* chalcopyrite InLiSe₂, (110) surface plane: r²SCAN surface formation energy 0.46 J m⁻²
* Ga₄GeS₄ (Pa3̄): r²SCAN compression modulus 44 GPa
* InSbTe3 (R3m): r²SCAN+rVV10 calculated minimum direct band gap 0.74 eV
* HfSbTi₂ (P4₂/mmc): GGA-PBEsol shear modulus 28 GPa, modulus of elasticity in tension 79 GPa